Calculated properties

According to r2SCAN+D3(BJ), a H-on-O substitution in Bi₂OSr₄ (P2₁/m) (sublattice concentration 1/4) has a net spin moment of the cell of 0.926 μB and a largest spin moment on one atom of 0.034 μB.

According to DFT (r2SCAN), Hg substituting for Al (3-fold site) in LaRhAl5 (P4/mmm) (1 in 20) (remark: doubtful) has a substitution energy of 0.85 eV.

At the hybrid DFT (HSE06) level, AlGa₄NP₄ (P1) shows a volume of 18.1 Å³/atom.

At the hybrid DFT (HSE06) level, a neutral Cu-site vacancy in CuO₅RuSr (C2/c) (32-site supercell) shows a density of states within about 0.4 eV of the Fermi level of 0.287 states/eV per atom.

At the hybrid DFT (HSE06) level, the (110) surface of Ti3RuPd4 (P4/mmm) (11.2 Å film) shows a density of states within about 0.2 eV of the Fermi level of 0.453 states/eV per atom.

At the DFT-LDA level, the (112̄0) facet of CaNiSi₂ (P6₃/mmc) (7.7 Å thick film) shows a density of states within about 0.2 eV of the Fermi level of 0.427 states/eV per atom.

According to DFT (PBEsol), HgMg₂Se₄Zn (I4̄2m) has a lattice constant a of 5.931 Å, a lattice constant c of 11.70 Å, a density of 5.088 g/cm³, a mean distance to the nearest neighbour of 2.502 Å and a shortest distance between two atoms of 2.444 Å.

At the DFT (r2SCAN) level, Hf₂Rh₃TaZn₆ (Cmm2) shows a calculated band gap of 0.00 eV.

According to DFT (r2SCAN), Ba₂H₂SeTe₃Y₂ (Fmmm) has a mean electron effective mass of 0.44 m_e.

According to TASK, ScF3 (Pm-3m) (remark: doubtful) has a hole mass (harmonic mean over directions) of 3.640 m_e.

According to r2SCAN+rVV10, AlFeGa (I4mm) has a calculated widest gap near the Fermi level of 0.261 eV and a calculated gap between filled and empty levels of 0.261 eV.

According to DFT (r2SCAN), neutral H in an interstitial position in Cu₁₁LaNi (P1̄) (26-site supercell) has a largest shift of a host atom of 0.046 Å.

At the r2SCAN+SOC level, the (001) facet of HfLa₂Pt₂Zr (Ibam) (4.7 Å thick film) (remark: doubtful: it includes the strain energy of another functional's geometry) shows a surface energy of 1.20 J/m2.

At the PET-OMAD-S (machine-learned potential) level, the (112̄0) facet of CSi₄ (R3̄m) (3.5 Å thick film) shows a surface energy of 0.88 J/m2.

According to DFT-LDA, neutral O in an interstitial position in N₃Zr₄ (I4/mmm) (35-atom supercell, N-rich conditions) (remark: doubtful: it includes the strain energy of another functional's geometry) has a formation energy of -5.70 eV.

According to BEEF-vdW, an Au-on-Zn substitution in Cu₃Zn (P6₃/mmc) (sublattice concentration 1/6) (remark: doubtful: it includes the strain energy of another functional's geometry) has a substitution energy of 0.24 eV.